Calculations on the Ti_Zr-La_Zr complex in monoclinic zirconium oxide (P2₁/c) (charge -2, spin 1/2, about C1 symmetry, nucleus: Ti with 7 O at 1.92 to 2.66 Å, part of the defect and with the most spin) with r2SCAN on HSE06 geometries (remark: transition-metal guests' couplings missed their lab check; the orbital term is left out, and may be large; in a test radical the isotropic part was over 25% off the all-electron value) yield an A_dip(⁴⁷Ti) (A∥ = A_iso + 2A_dip) of -13.9 MHz.